DFT results

Calculations on WNi8 (space group I4/mmm) with r2SCAN+rVV10 yield a lowest plasma frequency ωp along any direction of 3.84 eV, a highest Drude plasma frequency along any direction of 4.36 eV, an a-axis plasma frequency of 3.84 eV, a plasma energy along the b direction of 3.84 eV, a Drude plasma frequency for E ∥ c of 4.36 eV and a root-mean-square Fermi speed ⟨v_F²⟩^(1/2) of 2.59 10⁵ m/s.
With r2SCAN, we obtain for NiAs-type TiSb a lowest plasma frequency ωp along any direction of 2.08 eV, a highest Drude plasma frequency along any direction of 3.98 eV, an a-axis plasma frequency of 2.08 eV, a plasma energy along the b direction of 2.08 eV, a Drude plasma frequency for E ∥ c of 3.98 eV and a root-mean-square Fermi speed ⟨v_F²⟩^(1/2) of 2.80 10⁵ m/s.
Calculations on the strontium rhodium oxide Sr3Rh2O7 (space group I4/mmm, no. 139) with r2SCAN yield a lowest plasma frequency ωp along any direction of 0.30 eV, a highest Drude plasma frequency along any direction of 3.65 eV, an a-axis plasma frequency of 3.65 eV, a plasma energy along the b direction of 3.65 eV, a Drude plasma frequency for E ∥ c of 0.30 eV and a root-mean-square Fermi speed ⟨v_F²⟩^(1/2) of 3.42 10⁵ m/s.
Calculations on the barium ruthenium boride BaRuB (space group P4/nmm, no. 129) with r2SCAN yield a lowest plasma frequency ωp along any direction of 0.74 eV, a highest Drude plasma frequency along any direction of 3.03 eV, an electron mean free path–resistivity product λρ_0 of 27.5 10⁻¹⁶ Ω m², a resistivity–mean free path product along the most favorable axis of 19.1 10⁻¹⁶ Ω m², a resistivity times electron mean free path along the axis where the product is largest of 229.0 10⁻¹⁶ Ω m² and a root-mean-square Fermi speed ⟨v_F²⟩^(1/2) of 3.36 10⁵ m/s.
Calculations on Sr4LaTe5 (space group I4/mmm) with r2SCAN+rVV10 yield a lowest plasma frequency ωp along any direction of 0.68 eV, a highest Drude plasma frequency along any direction of 2.45 eV, an a-axis plasma frequency of 2.45 eV, a plasma energy along the b direction of 2.45 eV, a Drude plasma frequency for E ∥ c of 0.68 eV and a root-mean-square Fermi speed ⟨v_F²⟩^(1/2) of 5.24 10⁵ m/s.
Calculations on the tungsten nickel boride W2NiB2 (space group Immm, no. 71) with r2SCAN yield a lowest plasma frequency ωp along any direction of 3.37 eV, a highest Drude plasma frequency along any direction of 3.56 eV, an a-axis plasma frequency of 3.47 eV, a plasma energy along the b direction of 3.56 eV, a Drude plasma frequency for E ∥ c of 3.37 eV and a root-mean-square Fermi speed ⟨v_F²⟩^(1/2) of 3.96 10⁵ m/s.
With r2SCAN, we obtain for MnNi6Ge (space group P4/mmm) a lowest plasma frequency ωp along any direction of 4.61 eV, a highest Drude plasma frequency along any direction of 4.62 eV, an a-axis plasma frequency of 4.61 eV, a plasma energy along the b direction of 4.61 eV, a Drude plasma frequency for E ∥ c of 4.62 eV and a root-mean-square Fermi speed ⟨v_F²⟩^(1/2) of 4.08 10⁵ m/s.
Calculations on the zirconium mercury oxide Zr3HgO (space group Pm-3m, no. 221) with PBEsol yield a lowest plasma frequency ωp along any direction of 3.61 eV, a highest Drude plasma frequency along any direction of 3.61 eV, an a-axis plasma frequency of 3.61 eV, a plasma energy along the b direction of 3.61 eV, a Drude plasma frequency for E ∥ c of 3.61 eV and a root-mean-square Fermi speed ⟨v_F²⟩^(1/2) of 2.78 10⁵ m/s.
Calculations on HoAu3Al7 (space group R-3c) with r2SCAN+rVV10 yield a lowest plasma frequency ωp along any direction of 2.14 eV, a highest Drude plasma frequency along any direction of 4.11 eV, an a-axis plasma frequency of 4.11 eV, a plasma energy along the b direction of 4.11 eV, a Drude plasma frequency for E ∥ c of 2.14 eV and a root-mean-square Fermi speed ⟨v_F²⟩^(1/2) of 7.02 10⁵ m/s.
Calculations on Ti2TlC (space group P63/mmc) with r2SCAN yield a lowest plasma frequency ωp along any direction of 1.69 eV, a highest Drude plasma frequency along any direction of 4.19 eV, an a-axis plasma frequency of 4.19 eV, a plasma energy along the b direction of 4.19 eV, a Drude plasma frequency for E ∥ c of 1.69 eV and a root-mean-square Fermi speed ⟨v_F²⟩^(1/2) of 5.17 10⁵ m/s.
With r2SCAN, we obtain for the W-Rh compound WRh5 (space group P-62m, no. 189) a lowest plasma frequency ωp along any direction of 4.61 eV, a highest Drude plasma frequency along any direction of 6.01 eV, an a-axis plasma frequency of 4.61 eV, a plasma energy along the b direction of 4.61 eV, a Drude plasma frequency for E ∥ c of 6.01 eV and a root-mean-square Fermi speed ⟨v_F²⟩^(1/2) of 3.87 10⁵ m/s.
With r2SCAN+rVV10, we obtain for the Ba-Zn compound Ba5Zn6 (space group Cmmm, no. 65) a lowest plasma frequency ωp along any direction of 1.67 eV, a highest Drude plasma frequency along any direction of 3.28 eV, an a-axis plasma frequency of 3.28 eV, a plasma energy along the b direction of 1.67 eV, a Drude plasma frequency for E ∥ c of 2.24 eV and a root-mean-square Fermi speed ⟨v_F²⟩^(1/2) of 2.86 10⁵ m/s.
Calculations on the Mn-Ni-Zn compound MnNi6Zn (space group P4/mmm, no. 123) with r2SCAN yield a lowest plasma frequency ωp along any direction of 5.44 eV, a highest Drude plasma frequency along any direction of 5.69 eV, an a-axis plasma frequency of 5.44 eV, a plasma energy along the b direction of 5.44 eV, a Drude plasma frequency for E ∥ c of 5.69 eV and a root-mean-square Fermi speed ⟨v_F²⟩^(1/2) of 4.75 10⁵ m/s.
Calculations on half-Heusler VCoSb with r2SCAN yield a lowest plasma frequency ωp along any direction of 1.90 eV, a highest Drude plasma frequency along any direction of 1.90 eV, an a-axis plasma frequency of 1.90 eV, a plasma energy along the b direction of 1.90 eV, a Drude plasma frequency for E ∥ c of 1.90 eV and a root-mean-square Fermi speed ⟨v_F²⟩^(1/2) of 1.50 10⁵ m/s.
Calculations on the Au-Pb compound AuPb3 (space group I-42m, no. 121) with PBEsol yield a lowest plasma frequency ωp along any direction of 3.49 eV, a highest Drude plasma frequency along any direction of 4.75 eV, a root-mean-square Fermi speed ⟨v_F²⟩^(1/2) of 5.82 10⁵ m/s, an electron mean free path–resistivity product λρ_0 of 19.8 10⁻¹⁶ Ω m², a resistivity–mean free path product along the most favorable axis of 14.6 10⁻¹⁶ Ω m² and a resistivity times electron mean free path along the axis where the product is largest of 24.1 10⁻¹⁶ Ω m².
Calculations on Mn2Pd4AlSn (space group R-3m) with r2SCAN yield a lowest plasma frequency ωp along any direction of 5.45 eV, a highest Drude plasma frequency along any direction of 5.97 eV, an a-axis plasma frequency of 5.97 eV, a plasma energy along the b direction of 5.97 eV, a Drude plasma frequency for E ∥ c of 5.45 eV and a root-mean-square Fermi speed ⟨v_F²⟩^(1/2) of 7.69 10⁵ m/s.
Calculations on the Y-Pd-Al compound Y2Pd7Al12 (space group P-6, no. 174) with r2SCAN yield a lowest plasma frequency ωp along any direction of 2.08 eV, a highest Drude plasma frequency along any direction of 5.22 eV, an a-axis plasma frequency of 2.08 eV, a plasma energy along the b direction of 2.08 eV, a Drude plasma frequency for E ∥ c of 5.22 eV and a root-mean-square Fermi speed ⟨v_F²⟩^(1/2) of 6.15 10⁵ m/s.
Calculations on the zirconium vanadium silicide ZrVSi (space group P4/nmm, no. 129) with r2SCAN yield a lowest plasma frequency ωp along any direction of 2.63 eV, a highest Drude plasma frequency along any direction of 4.08 eV, an a-axis plasma frequency of 4.08 eV, a plasma energy along the b direction of 4.08 eV, a Drude plasma frequency for E ∥ c of 2.63 eV and a root-mean-square Fermi speed ⟨v_F²⟩^(1/2) of 4.44 10⁵ m/s.
With r2SCAN, we obtain for the yttrium thorium cobalt boride YThCo4B4 (space group P4/mmm, no. 123) a lowest plasma frequency ωp along any direction of 3.26 eV, a highest Drude plasma frequency along any direction of 4.20 eV, an a-axis plasma frequency of 3.26 eV, a plasma energy along the b direction of 3.26 eV, a Drude plasma frequency for E ∥ c of 4.20 eV and a root-mean-square Fermi speed ⟨v_F²⟩^(1/2) of 4.49 10⁵ m/s.
Calculations on the Sc-Mg-In compound ScMgIn (space group P-62m, no. 189) with r2SCAN+rVV10 yield a lowest plasma frequency ωp along any direction of 1.52 eV, a highest Drude plasma frequency along any direction of 2.26 eV, an a-axis plasma frequency of 1.52 eV, a plasma energy along the b direction of 1.52 eV, a Drude plasma frequency for E ∥ c of 2.26 eV and a root-mean-square Fermi speed ⟨v_F²⟩^(1/2) of 4.14 10⁵ m/s.
Calculations on the indium tungsten oxide InWO4 (space group P2/c, no. 13) with r2SCAN yield a lowest plasma frequency ωp along any direction of 0.52 eV, a highest Drude plasma frequency along any direction of 1.80 eV, an a-axis plasma frequency of 1.77 eV, a plasma energy along the b direction of 0.52 eV, a Drude plasma frequency for E ∥ c of 1.80 eV and a root-mean-square Fermi speed ⟨v_F²⟩^(1/2) of 1.98 10⁵ m/s.
Calculations on the Zr-Sn compound Zr5Sn4 (space group P63/mcm, no. 193) with r2SCAN+rVV10 yield a lowest plasma frequency ωp along any direction of 2.31 eV, a highest Drude plasma frequency along any direction of 3.61 eV, an a-axis plasma frequency of 2.31 eV, a plasma energy along the b direction of 2.31 eV, a Drude plasma frequency for E ∥ c of 3.61 eV and a root-mean-square Fermi speed ⟨v_F²⟩^(1/2) of 3.71 10⁵ m/s.
With r2SCAN, we obtain for Ti2MnB2 (space group P4/mbm) a lowest plasma frequency ωp along any direction of 2.52 eV, a highest Drude plasma frequency along any direction of 4.48 eV, an a-axis plasma frequency of 2.52 eV, a plasma energy along the b direction of 2.52 eV, a Drude plasma frequency for E ∥ c of 4.48 eV and a root-mean-square Fermi speed ⟨v_F²⟩^(1/2) of 4.16 10⁵ m/s.
With r2SCAN, we obtain for the hafnium gallium nitride Hf3GaN (space group Cmcm, no. 63) a lowest plasma frequency ωp along any direction of 2.36 eV, a highest Drude plasma frequency along any direction of 5.66 eV, an a-axis plasma frequency of 5.66 eV, a plasma energy along the b direction of 2.36 eV, a Drude plasma frequency for E ∥ c of 3.54 eV and a root-mean-square Fermi speed ⟨v_F²⟩^(1/2) of 4.72 10⁵ m/s.
With r2SCAN, we obtain for Hf2TlC MAX phase a lowest plasma frequency ωp along any direction of 1.86 eV, a highest Drude plasma frequency along any direction of 4.97 eV, an a-axis plasma frequency of 4.97 eV, a plasma energy along the b direction of 4.97 eV, a Drude plasma frequency for E ∥ c of 1.86 eV and a root-mean-square Fermi speed ⟨v_F²⟩^(1/2) of 7.31 10⁵ m/s.
Calculations on the In-Sn-Bi compound InSnBi (space group I41md, no. 109) with r2SCAN+rVV10 yield a lowest plasma frequency ωp along any direction of 1.56 eV, a highest Drude plasma frequency along any direction of 1.74 eV, an a-axis plasma frequency of 1.74 eV, a plasma energy along the b direction of 1.74 eV, a Drude plasma frequency for E ∥ c of 1.56 eV and a root-mean-square Fermi speed ⟨v_F²⟩^(1/2) of 5.49 10⁵ m/s.
With r2SCAN, we obtain for half-Heusler MgNiSb a lowest plasma frequency ωp along any direction of 5.92 eV, a highest Drude plasma frequency along any direction of 5.92 eV, an a-axis plasma frequency of 5.92 eV, a plasma energy along the b direction of 5.92 eV, a Drude plasma frequency for E ∥ c of 5.92 eV and a root-mean-square Fermi speed ⟨v_F²⟩^(1/2) of 7.22 10⁵ m/s.
With r2SCAN, we obtain for Ta3WTe2S6 (space group Imm2) a lowest plasma frequency ωp along any direction of 0.54 eV, a highest Drude plasma frequency along any direction of 2.77 eV, an a-axis plasma frequency of 2.42 eV, a plasma energy along the b direction of 0.54 eV, a Drude plasma frequency for E ∥ c of 2.77 eV and a root-mean-square Fermi speed ⟨v_F²⟩^(1/2) of 2.57 10⁵ m/s.
Calculations on Ta5Ge3 (space group I4/mcm) with r2SCAN yield a lowest plasma frequency ωp along any direction of 3.76 eV, a highest Drude plasma frequency along any direction of 4.03 eV, an electron mean free path–resistivity product λρ_0 of 17.1 10⁻¹⁶ Ω m², a resistivity–mean free path product along the most favorable axis of 16.4 10⁻¹⁶ Ω m², a resistivity times electron mean free path along the axis where the product is largest of 18.7 10⁻¹⁶ Ω m² and a root-mean-square Fermi speed ⟨v_F²⟩^(1/2) of 5.15 10⁵ m/s.
With r2SCAN, we obtain for the Nd-Rh-Al compound NdRh2Al10 (space group Cmcm, no. 63) a lowest plasma frequency ωp along any direction of 2.43 eV, a highest Drude plasma frequency along any direction of 3.04 eV, an a-axis plasma frequency of 2.65 eV, a plasma energy along the b direction of 2.43 eV, a Drude plasma frequency for E ∥ c of 3.04 eV and a root-mean-square Fermi speed ⟨v_F²⟩^(1/2) of 4.04 10⁵ m/s.
Calculations on the cobalt aluminum silicide Co2Al2Si (space group P-3m1, no. 164) with r2SCAN yield a lowest plasma frequency ωp along any direction of 4.12 eV, a highest Drude plasma frequency along any direction of 5.38 eV, an a-axis plasma frequency of 5.38 eV, a plasma energy along the b direction of 5.38 eV, a Drude plasma frequency for E ∥ c of 4.12 eV and a root-mean-square Fermi speed ⟨v_F²⟩^(1/2) of 4.52 10⁵ m/s.
Calculations on the holmium iridium silicide Ho2Ir2Si (space group C2/c, no. 15) with r2SCAN yield a lowest plasma frequency ωp along any direction of 2.33 eV, a highest Drude plasma frequency along any direction of 3.62 eV, an a-axis plasma frequency of 2.57 eV, a plasma energy along the b direction of 2.51 eV, a Drude plasma frequency for E ∥ c of 3.58 eV and a root-mean-square Fermi speed ⟨v_F²⟩^(1/2) of 3.07 10⁵ m/s.